formula & symmetry & case & method & remark & result & experiment \\
\hline
orthorhombic GeSi$_{8}$C$_{9}$ & No. 44 & - & r2SCAN & - & atomic volume 10.5 Å^3/atom & - \\
tetragonal LiZn$_{2}$GeO$_{4}$ & No. 121 & - & isotropic Eliashberg theory in PBEsol & - & superconducting T$_{c}$ within the isotropic approximation to Eliashberg theory 8.9 K & - \\
(210)-oriented cubic Mn$_{7}$Ni$_{4}$Al$_{5}$ surface & No. 215 & - & r2SCAN & - & surface energy σ 1.86 J m-2 & - \\
monoclinic TaV$_{2}$P$_{6}$ & No. 12 & - & Meep, on r2SCAN & - & polarization extinction ratio (PER) of the wire grid at 365 nm 56.6 dB; TM transmittance of the wire-grid polarizer at 365 nm 56 % & - \\
tetragonal Na$_{3}$IrB & No. 129 & - & r2SCAN & - & ratio of the second-largest to the largest principal plasma energy 1; α$_{sol}$ (flat surface) 32 %; daylight transmittance at a film thickness of 10 nm 74 %; plasmonic quality factor −ε$_{1}$/ε$_{2}$ at 633 nm 1.48; reflectivity at 633 nm 64 %; reflectance difference between polarizations at 633 nm 17 points & - \\
tetragonal zinc(II) oxide & No. 129 & - & r2SCAN+rVV10 & - & electron density-of-states effective mass 0.22 m₀; hole density-of-states effective mass 1.30 m₀; smallest vertical gap to the next band up among states near the conduction band edge 3.53 eV; smallest principal value of the conduction-band effective mass tensor 0.20 m₀; electron effective mass in the heaviest direction 0.24 m₀; abs(E$_{c}$↑ − E$_{c}$↓) 0.00 eV & ZnO (hexagonal, P63mc): electron mass = 0.27 m_e (300 K) \\
CdZnSi2As2P2 & P1 & - & r2SCAN & - & calculated E$_{g}$^dir 1.56 eV & - \\
hexagonal KV$_{3}$Si$_{2}$O$_{9}$ & No. 194 & temperature: 300 & Boltzmann equation in r2SCAN+U & without scattering by spins & average lattice thermal conductivity at room temperature from the Boltzmann transport equation with r2SCAN+U 8.95 W m-1 K-1; lowest directional κ$_{L}$ at room temperature (r²SCAN+U) 7.55 W m-1 K-1; maximum-to-minimum directional phonon thermal conductivity ratio at room temperature from r²SCAN+U 1.3 & - \\
monoclinic TaMoO$_{4}$ & No. 13 & temperature: 300 & Boltzmann equation in r2SCAN+U & without scattering by spins & average κ$_{lat}$ (r2SCAN+U, 300 K) 17.93 W m-1 K-1; lowest directional κ$_{L}$ at room temperature (r2SCAN+U, phonon BTE) 14.56 W m-1 K-1; r2SCAN+U Boltzmann-transport phonon thermal conductivity anisotropy factor (highest/lowest direction) at room temperature 1.59 & - \\
orthorhombic Mg$_{2}$ZnF$_{6}$ & No. 65 & - & r2SCAN & - & formation energy per atom -3.42 eV/atom & - \\
monoclinic Cu$_{9}$Sc$_{5}$Se$_{12}$ & No. 6 & - & perturbation theory (r2SCAN) & - & clamped-ion permittivity ε$_{∞}$ used for AMSET transport calculations 11.4 & - \\
triclinic FeAlV$_{2}$O$_{8}$ & No. 2 & - & r2SCAN+U & - & K$_{0}$ 160 GPa & - \\
monoclinic ZnPt$_{2}$O$_{5}$ & No. 12 & - & HSE06 & - & calculated E$_{g}$^dir 2.59 eV; density 8.54 g/cm3; energy above the convex hull of competing phases 46 meV atom⁻¹ & - \\
tetragonal Li$_{6}$CrF$_{8}$ & No. 139 & - & r2SCAN+U & - & calculated E$_{g}$^dir 1.99 eV & - \\
tetragonal ScTi$_{2}$N$_{3}$ & No. 139 & - & r2SCAN & - & formation energy per atom -2.00 eV/atom & - \\
(001)-oriented orthorhombic AgGe$_{2}$AsP$_{2}$ surface & No. 36 & - & r2SCAN+rVV10 & may be polar & surface energy σ 0.86 J m-2 & - \\
K2InGaSn4 & Cc & (010) surface & r2SCAN+rVV10 & - & vacuum work function 3.05 eV & - \\
Hf2SnN MAX phase & P63/mmc & - & r2SCAN & - & G 83 GPa; Young's modulus 213 GPa & - \\
tetragonal AuAlSi$_{2}$As$_{4}$ & No. 82 & - & HSE06 & - & calculated VBM–CBM gap 1.22 eV & - \\
monoclinic calcium monocarbide & No. 15 & - & anisotropic Eliashberg theory in r2SCAN & - & anisotropic Eliashberg T$_{c}$ (r2SCAN) 0.0 K & - \\
hexagonal molybdenum(VI) oxide & No. 173 & - & HSEsol & without LO-TO splitting & highest optical phonon frequency at Γ 1039 cm⁻¹ & MoO3 (Pnma): highest zone-centre phonon = 996 cm⁻¹ (298 K, b_u Mo-O1 stretch, infrared spectroscopy) \\
monoclinic Fe$_{2}$GaAs$_{2}$ & No. 6 & - & r2SCAN & - & magnetic moment per atom 0.00 μB per atom & - \\
tetragonal Ti$_{4}$VN$_{5}$ & No. 87 & - & r2SCAN & - & formation energy per atom -1.82 eV/atom & - \\
Hf5AlSi2 & I4/mcm & - & r2SCAN & - & density 10.73 g/cm3; energy above the convex hull of competing phases 105 meV atom⁻¹; E$_{coh}$ per atom 6.20 eV/atom; DOS at E$_{F}$ 0.89 per eV per atom & - \\